Calculated properties

We ran rev-vdW-DF2//r2SCAN+rVV10 on the reaction C6H6N* + H2O → aniline + OH* at a full inhibitor layer of aniline (bound by aniline + OH* → C6H6N* + H2O; 4.2 per nm²) on amorphous HfO2 surface with an OH density of 6.7 nm⁻² (slab cell with a surface area of 1.19 nm²) (remark: r2SCAN+rVV10 missed its lab check on layers' densities and losses; one patch of a glass that a learned potential made) and found that its adsorbed-product state energy with respect to the isolated reactants is -0.60 eV, its reaction energy from the separated reactants to the separated products is -0.23 eV and its by-product desorption energy is 0.37 eV.
When the reaction Hf(OiPr)4 → C12H27HfO4* + H* (by C-H scission; Hf(OiPr)4 = tetraisopropoxohafnium) at a full inhibitor layer of butanethiol (bound by BuSH → C4H9S* + ½ H2; 6.1 per nm²) on clean W(110) surface (supercell area 1.48 nm², p_gas = 10 Pa) is calculated with transition-state theory on rev-vdW-DF2//r2SCAN+rVV10 (remark: not checked against measurements; from a constrained structure, not a true saddle; the inhibitors move aside, over an unknown barrier; with estimated vibrations), the Arrhenius activation energy of the surface reaction starting from the adsorbed state at 250 °C is 4.66 eV, the lg(k/s⁻¹) for the reaction starting from the adsorbed state, 250 °C is -35.2 and the log10 of the reaction probability per surface collision at 250 °C is -50.0.
We ran transition-state theory on optB88-vdW//r2SCAN+rVV10 on bis(ethylcyclopentadienyl)ruthenium adsorbed on a full inhibitor layer of benzaldehyde (bound by benzaldehyde → benzaldehyde*; 2.2 per nm²), less one molecule per cell, on bare (100) face of TiN (slab cell with a surface area of 1.78 nm²) (remark: not checked against measurements; with estimated vibrations) and found that its activation energy of non-dissociative desorption at 250 °C (Arrhenius) is 1.60 eV, its common logarithm of k_des in s⁻¹ for the molecularly adsorbed species leaving intact at 150 °C is -0.8, its common logarithm of k_des in s⁻¹ for the molecularly adsorbed species leaving intact at 250 °C is 2.9 and its common logarithm of k_des in s⁻¹ for the molecularly adsorbed species leaving intact at 350 °C is 5.3.
We ran r2SCAN+rVV10 on the reaction O-H* + Cu(hfac)2 → O-Cu(hfac)* + Hhfac (Cu(hfac)2 = bis(hexafluoroacetylacetonato)copper) at a full inhibitor layer of (dimethylamino)trimethylsilane (bound by SiMe3(NMe2) + H* → SiC3H9* + C2H7N; 2.8 per nm²) on amorphous SiO2 with 4.1 OH per nm² (1.45 nm² cell) (remark: one patch of a glass that a learned potential made; the slab has a lower form) and found that its shorter reacting H-O distance at the transition state is 1.17 Å, its longer active H-O distance in the transition state is 1.26 Å, its reacting Cu-O distance at the transition state, shortest of 3 is 1.94 Å and its reacting copper–oxygen distance at the transition state, longest of 3 is 3.19 Å.
We ran transition-state theory on rev-vdW-DF2//r2SCAN+rVV10 on bis(acetylacetonato)dioxomolybdenum adsorbed on bare Cu(111) (1.48 nm² cell) (remark: this method missed its lab check on desorption) and found that its activation energy of non-dissociative desorption at 250 °C (Arrhenius) is 1.31 eV, its common logarithm of k_des in s⁻¹ for the molecularly adsorbed species leaving intact at 150 °C is 3.5, its common logarithm of k_des in s⁻¹ for the molecularly adsorbed species leaving intact at 250 °C is 6.5, its common logarithm of k_des in s⁻¹ for the molecularly adsorbed species leaving intact at 350 °C is 8.5 and its common logarithm of k_des in s⁻¹ for the molecularly adsorbed species leaving intact at 450 °C is 10.0.
We ran transition-state theory on r2SCAN+rVV10 on the reaction O-H* + RuCp2 → O-Ru(C5H5)* + CpH (RuCp2 = bis(cyclopentadienyl)ruthenium) on native-oxide model for ruthenium consisting of a disordered RuO2 layer on Ru(0001) with 3.8 OH per square nanometre (supercell area 1.57 nm², p_gas = 10 Pa) (remark: not checked against measurements; one patch of a glass that a learned potential made) and found that its Ea for desorption of the gaseous product (Arrhenius, 250 °C) is 1.34 eV, its log10 of the pre-exponential of the product desorption step in s⁻¹ at 250 °C is 18.7 and its log10 k_des (k_des in s⁻¹) for the gaseous product at 250 °C is 5.7.
When the reaction O-H* + MoO2(acac)2 → O-MoO2(acac)* + Hacac (MoO2(acac)2 = bis(acetylacetonato)dioxomolybdenum) at a full inhibitor layer of bis(dimethylamino)dimethylsilane (bound by SiMe2(NMe2)2 + H* → SiC4H12N* + C2H7N; 1.8 per nm²) on amorphous Al2O3 surface with an OH density of 7.2 nm⁻² (slab cell with a surface area of 1.11 nm²) is calculated with ωB97M-V//r2SCAN+rVV10 (remark: not checked against measurements; a higher saddle may lie on the way; an unconfirmed saddle; crowded by its periodic images; one patch of a glass that a learned potential made; the slab has a lower form), the surface reaction barrier starting from the adsorbed state is 0.79 eV.
We ran transition-state theory on optB88-vdW//r2SCAN+rVV10 on the reaction [C6H5N]H* + Hf(OtBu)4 → [C6H5N]Hf(OtBu)3* + tBuOH (Hf(OtBu)4 = tetrakis(tert-butoxo)hafnium) at a full inhibitor layer of aniline (bound by aniline → C6H6N* + ½ H2; 1.9 per nm²) on clean Ru(0001) surface (supercell area 1.57 nm², p_gas = 10 Pa) (remark: not checked against measurements; with estimated vibrations) and found that its log10 k_des (k_des in s⁻¹) for the gaseous product at 250 °C is 9.1 and its log10 of the reaction probability per surface collision at 250 °C is -0.9.